Calculations on the H-transfer step from adsorbed CH3NH to the Ru(10-11) surface, CH3NH* → CH2NH* + H* with harmonic transition-state theory on optB88-vdW//rev-vdW-DF2 (remark: the same calculation in rev-vdW-DF2 missed its lab check on barriers) yield a log10 of the forward rate constant in s⁻¹ (200 °C) of 7.3, a log10 of the forward rate constant in s⁻¹ (300 °C) of 8.2, a log10 of the forward rate constant in s⁻¹ (400 °C) of 8.9 and a log10 of the backward rate constant in s⁻¹ (300 °C, per site at unit coverages) of 4.1.
Calculations on the Cl-transfer step from adsorbed MoCl2 to the Mo(110) surface, MoCl2* → MoCl* + Cl* with harmonic transition-state theory on r2SCAN+rVV10//rev-vdW-DF2 (remark: the same calculation in rev-vdW-DF2 missed its lab check on barriers) yield a log10 of the forward rate constant in s⁻¹ (200 °C) of 9.1, a log10 of the forward rate constant in s⁻¹ (300 °C) of 9.8, a log10 of the forward rate constant in s⁻¹ (400 °C) of 10.2 and a log10 of the backward rate constant in s⁻¹ (300 °C, per site at unit coverages) of 9.6.